First-principles data

monoclinic Mn₃Pt₅ (P2/m), +0.5% biaxial strain in the (001) plane by DFT-HSE06 → net moment 0.00 μB per atom